{"compound": "gaseous NbF5(NMe3)", "system": "name: pentafluoro(trimethylamine)niobium", "method": "ωB97M-V//ωB97X-D3(BJ)", "N 2p share of the orbital emptied by vertical ionization [%]": 54, "H 1s share of the orbital emptied by vertical ionization [%]": 20, "C 2p share of the orbital emptied by vertical ionization [%]": 11, "F 2p share of the orbital emptied by vertical ionization [%]": 5, "Nb 4d share of the orbital emptied by vertical ionization [%]": 4, "root-mean-square radius of the orbital emptied by vertical ionization [Å]": 1.8}